DFT results

Within PBEsol on HSE06 geometries, La on Hf's site in HfSiO4 (I41/amd) (charge +1, spin 1, about C1 symmetry, nucleus: La with 8 O at 2.31 to 2.46 Å, part of the defect, 4.84 Å from the atom with the most spin) (remark: the defect's images may have set the spin's place; the isotropic part lacks core polarization) is found to have an isotropic part of the ¹³⁹La hyperfine tensor of 4.75 MHz and an anisotropic ¹³⁹La hyperfine coupling constant b (A∥ = a + 2b) of -7.92 MHz.